Calculated properties

r²SCAN+rVV10 gives O19Sr7W4 (space group C2/m) a density ρ of 7.01 g/cm³, a formation energy with respect to competing phases of -14 meV per atom and a cohesive energy of 6.39 eV per atom.
r2SCAN meta-GGA predicts that Co9HfZr2 (space group R-3m) has a computed bandgap of 0.00 eV.
r2SCAN meta-GGA gives BaN2Zr (space group P4/nmm) a density ρ of 5.79 g/cm³ and a formation energy with respect to competing phases of -139 meV per atom.
r2SCAN meta-GGA predicts that CHf2 (space group R-3m) has a density ρ of 12.50 g/cm³, a cohesive energy of 7.52 eV per atom and an electronic DOS g(E_F) of 0.651 per eV per atom.
r²SCAN+rVV10 predicts that PbSb2Te4 (space group R-3m) (temperature: 300) has a c-axis lattice thermal conductivity at 300 K from the Boltzmann transport equation with r2SCAN of 0.56 W m⁻¹ K⁻¹.
r2SCAN meta-GGA gives Au3In5La2 (space group Cmc21) a net magnetization of 0.00 μB per atom.
r²SCAN+rVV10 predicts that Ga4Sb2SeSn (space group I-4) has a heat of formation of -0.21 eV per atom.
r2SCAN meta-GGA predicts that Mo2O12Y5 (space group C2/m) has an incompressibility of 171 GPa.
a photodiode's simulation (drift-diffusion, with HSE06's gap and AMSET on r²SCAN's bands) predicts that Tl2MgSnTe4 (space group I-42m) (wavelength: 530, thickness: 500, diameter: 5, bias: 0, gap: HSE06, bands: semilocal) has a photodiode cut-off frequency of 2.67 GHz, a photodiode quantum efficiency (QE) at 530 nm of 100 %, a product of 3 dB bandwidth and QE of 2.67 GHz and a saturation photocurrent density of 325.7 A/cm².
r2SCAN meta-GGA gives Ti5O2 (space group C2/c) a density ρ of 4.98 g/cm³, a formation energy with respect to competing phases of 15 meV per atom, a cohesive energy of 5.86 eV per atom and an electronic DOS g(E_F) of 0.39 per eV per atom.
Boltzmann equation in r²SCAN+rVV10 predicts that CuGePS (space group R3m) (remark: without scattering by electrons) has a max/min LTC anisotropy at 300 K (DFT-r2SCAN + BTE) of 1.15, a smallest eigenvalue of the κ_L tensor at 300 K (r2SCAN-BTE) of 18.54 W m⁻¹ K⁻¹ and a direction-averaged lattice contribution to the thermal conductivity at 300 K from Boltzmann transport theory at the r2SCAN level of 20.41 W m⁻¹ K⁻¹.
r2SCAN meta-GGA gives Al9Ba5 (space group R-3m) a computed bandgap of 0.00 eV.
r2SCAN meta-GGA gives BaSn2P2 (space group P42mc) a mean atomic volume of 30.3 Å³ per atom.
r2SCAN meta-GGA gives S2Sc3Si (space group Immm) a density ρ of 3.36 g/cm³, a formation energy with respect to competing phases of 9 meV per atom and an electronic DOS g(E_F) of 0.29 per eV per atom.
HSE06 hybrid DFT predicts that CuGaS4Zn2 (space group I-4) (temperature: 300) has a lattice thermal conductivity along the c axis at 300 K (BTE, HSE06) of 14.58 W m⁻¹ K⁻¹.
r2SCAN meta-GGA predicts that FeSi-type ruthenium monosilicide has a degree of cancellation of the positive thermal expansivity contribution by negative-γ phonon modes at T = 300 K (r2SCAN meta-GGA) of 0.00 % and a direction-averaged CLTE at 300 K (full QHA with r2SCAN) of 5.7 ppm/°C.
r2SCAN meta-GGA gives a (1 0 3)-oriented surface of ReTiW2 (space group Immm) a γ_surf of 3.58 J/m2.
r2SCAN meta-GGA predicts that Ca2CuPd2 (space group Immm) has a ratio of the two largest principal plasma energies (smaller/larger) of 0.98, an integrated solar absorptance A_sol of an optically flat surface of 44 %, a T_vis (daylight, 10 nm thick film) of 40 %, a negative of the ratio of the real to the imaginary part of the permittivity at 633 nm of 0.28, a reflectivity R(λ = 633 nm) of 50 % and a difference in %R between polarizations (λ = 633 nm) of 30 points.
r²SCAN+rVV10 predicts that Cs2Hg3I8 (space group Cm) has a low-frequency dielectric constant of 9.2.
r2SCAN meta-GGA predicts that the (100) surface of Sr3Sn2O7 (space group Cmc21) has a γ_surf of 0.78 J/m2.
strained cells' levels (r²SCAN, without spin-orbit coupling) gives Cu2SiTe3 (space group Cc) a CBM deformation potential E_def of 4.5 eV.
RPBE gives CoTi2O5 (space group Cmcm) (compare: mixture) a bandgap computed using the RPBE functional of 0.85 eV.
r2SCAN meta-GGA gives ordered MgSnAs1.5P0.5 (space group C2) a heat of formation of -0.41 eV per atom.
r2SCAN meta-GGA predicts that the (013) surface of AlSi3C3N (space group Pm) has a γ_surf of 2.72 J/m2.